DFT results

Vanadium replacing Si next to Mg replacing Si in 4H-SiC (4H polytype, charge 0, spin 1/2, on the hexagonal site of Si and the quasi-cubic site of Si, about C1 symmetry, nucleus: Si with 4 C at 1.86 to 1.89 Å, 1.86 Å from the atom with the most spin) was studied in DD-PBE0 on HSE06 geometries (remark: the isotropic part lacks core polarization), where its isotropic ²⁹Si hyperfine coupling a equals 21.7 MHz and its axial ²⁹Si hyperfine coupling b (A∥ = a + 2b) equals 0.17 MHz.

Within HSE06, Sb on Si's site next to Se on Si's site in diamond cubic Si (Fd-3m) (charge 0, spin 1/2, about C3v symmetry, nucleus: Si with 4 Si at 2.36 Å, 5.8 Å from the atom with the most spin, mean of 6 alike) (remark: probably depends on the cell's size; the isotropic part lacks core polarization) is found to have an isotropic ²⁹Si hyperfine coupling a of -20.9 MHz and an axial ²⁹Si hyperfine coupling b (A∥ = a + 2b) of -0.44 MHz.